crystal	space group	case	method	remark	result
CMn2NiZn	P4/mmm, no. 123	120° spiral magnetic order	LDA	-	largest spin moment on one atom 1.793 μB
O5Pr2S2Zr2	I4/mmm, no. 139	at a pressure of 7.5 GPa	PBEsol	-	largest spin moment on one atom 1.882 μB
Al4Co2Ir3	Pmmm, no. 47	↑↑ spin arrangement	v2-sregTM	-	largest spin moment on one atom 1.917 μB
Hf3MnPd12	P4/mmm, no. 123	shear strain of +1.5% between the [001] and [110] directions	HSE06	doubtful: the result may have an error that comes from the set-up or the analysis	largest spin moment on one atom 4.567 μB
CsNpAgS3	Cmcm	+2.4% biaxial strain in the (001) plane	r²SCAN	-	largest spin moment on one atom 3.181 μB
CrCu2I6	R3, no. 146	-	HSE06	-	largest spin moment on one atom 3.201 μB
O6V2Y	P-31m, no. 162	-	WC	-	largest spin moment on one atom 0.502 μB
C8H28F10N4O2Ti2	P21/c	-	PBEsol+U	not the ground state	largest spin moment on one atom 0.000 μB
Fe2K6O5	Cm, no. 8	[001] axis strained uniaxially by +0.8%	HSE06	doubtful: the cell may not be fully relaxed	largest spin moment on one atom 3.573 μB; energy relative to the unstrained cell 0.215 meV/atom
Fe2Mg4Rh8TiZr	I4/mmm, no. 139	-	PBEsol	-	largest spin moment on one atom 3.143 μB
Hg2Mn4SeTe5	Cm, no. 8	fixed Cd4Hg2SeTe5 cell	HSE06	-	largest spin moment on one atom 4.581 μB
Al4CoMnO8	F-43m, no. 216	-	r²SCAN	not the ground state	largest spin moment on one atom 4.151 μB